First-principles data

GaF3(01-12)/rhombohedral Ga2O3(01-12) junction by r2SCAN+rVV10 -> ideal work of separation 1.40 J/m2, shortest interatomic distance across the interface 1.83 Å, dipole potential step across the interface 2.95 eV
Sc2NbWC3H (space group R-3m) by r2SCAN -> shear modulus μ 156 GPa, Young's modulus (Y) 374 GPa
Pm-3m LuPd(100) on Fm-3m NaCl(100), fit 2 by r2SCAN+rVV10 -> shortest interatomic distance across the interface 2.81 Å, dipole potential step across the interface 1.61 eV
MgCl2(0001)/LaCuO2(01-12) junction by r2SCAN+rVV10 -> ideal work of separation 0.243 J/m2, shortest interatomic distance across the interface 3.06 Å, dipole potential step across the interface -0.144 eV
Fm-3m SrO(100) on C2/m AlNbO4(20-1), fit 2 by r2SCAN+rVV10 -> ideal work of separation 1.31 J/m2, shortest interatomic distance across the interface 1.96 Å, dipole potential step across the interface -1.35 eV
V on Ge(111) by r2SCAN -> interface energy 0.148 J/m2
SnTh4O6 (space group I4/mmm, No. 139) by r2SCAN -> shear modulus μ 65 GPa, Young's modulus (Y) 171 GPa
Sn(110)/hexagonal GaN(10-10) junction by r2SCAN+rVV10 -> shortest interatomic distance across the interface 2.23 Å, dipole potential step across the interface 0.101 eV
LaCuO3(11-20)/cubic ZnS(110) junction by r2SCAN+rVV10 (remark: this method failed a lab check: work of separation) -> ideal work of separation 1.31 J/m2
In(101)/CoCr2O4(111) junction by r2SCAN+rVV10 -> shortest interatomic distance across the interface 2.15 Å, dipole potential step across the interface -0.585 eV
BeTe(110) covered by TaIr3(110) by r2SCAN+rVV10 with HSE06 band edges (remark: this method failed a lab check: a barrier's change between two metals on one substrate) -> electron barrier height 0.827 eV, hole barrier height 1.56 eV
R-3 BiI3(0001) on R-3m SnSb2Te4(0001) by r2SCAN+rVV10 -> ideal work of separation 0.244 J/m2, shortest interatomic distance across the interface 4.09 Å, dipole potential step across the interface -0.0310 eV
AlSb(110) contacted by Sr by r2SCAN with HSE06 band edges (remark: this method failed a lab check: a barrier's change between two contacts on one III–V crystal; this method failed a lab check: a barrier's change between two nitrides or other such compounds on Si or Ge) -> electron barrier height 0.415 eV, hole barrier height 1.16 eV
Ca-terminated CaZrO3(010) (orthorhombic perovskite structure)–Ni(001) interface by r2SCAN+rVV10 -> equilibrium interfacial distance d0 2.20 Å
TaAs2(100)/Y3GaO6(110) junction by r2SCAN+rVV10 (remark: this method failed a lab check: work of separation) -> ideal work of separation 1.19 J/m2
P63/mmc La(0001) on F-43m BAs(111)A, fit 3 by r2SCAN+rVV10 -> shortest interatomic distance across the interface 2.66 Å, dipole potential step across the interface -1.50 eV
monolayer InSe on AuAl2(111) by r2SCAN+rVV10 -> work of adhesion W_adh for rigid separation 0.504 J/m2, monolayer–substrate separation 2.61 Å, contact work function 4.42 eV, vacuum-level shift ΔE_vac upon sheet adsorption -0.0610 eV
Mo2C(101) (ζ-Fe2N structure)–Os(0001) interface by r2SCAN+rVV10 -> ideal work of separation 4.49 J/m2, work of adhesion (lesser of the work of separation and twice the metal surface energy) 4.49 J/m2, contact angle (CA) 76.6 °, equilibrium interfacial distance d0 1.88 Å
Pm-3m FeCo(110) on F-43m BeTe(110) by r2SCAN+rVV10 (remark: this method failed a lab check: work of separation) -> ideal work of separation 1.81 J/m2
NaBr(100)/Si(100) junction by r2SCAN+rVV10 -> shortest interatomic distance across the interface 2.49 Å, dipole potential step across the interface -1.32 eV
Au3Ta/HfO2 gate stack by r2SCAN with HSE06 band edges (remark: a learned potential made the glass; doubtful) -> hole barrier height 3.48 eV
MgSb2O6(001) covered by A15 W(100) by r2SCAN+rVV10 with HSE06 band edges (remark: this method failed a lab check: a barrier's change between two metals on one substrate) -> electron barrier height 0.203 eV, hole barrier height 3.07 eV
AlB2(10-12)/MgSb2O6(001) junction by r2SCAN+rVV10 (remark: this method failed a lab check: work of separation) -> ideal work of separation 4.34 J/m2
Fm-3m KCl(100) on F-43m BAs(110) by r2SCAN+rVV10 with HSE06 band edges -> valence band lineup (KCl measured from BAs) -1.89 eV, conduction band lineup (KCl measured from BAs) 2.95 eV